First-principles data

[PBEsol on HSE06 geometries] 2H-AlN, Sb at the N position (Sb_N), charge +3, spin 3/2, about C3v symmetry, nucleus: Sb with 4 Al at 2.54 to 2.55 Å, part of the defect and with the most spin (remark: the ground state is unsure; the isotropic part lacks core polarization; in a test radical the isotropic part was over 25% off the all-electron value): isotropic part of the ¹²¹Sb hyperfine tensor = 150 MHz, anisotropic ¹²¹Sb hyperfine constant b (A∥ = a + 2b) = -8.54 MHz